Calculated properties

Hf2Mn2Zn [Immm] by vdW-DF-cx => N(E) within ~0.2 eV of EF 1.087 states/eV per atom
Sr2Cu2HgO2Se2 [I4/mmm] by HSE => N(E) within ~0.2 eV of EF 0.028 states/eV per atom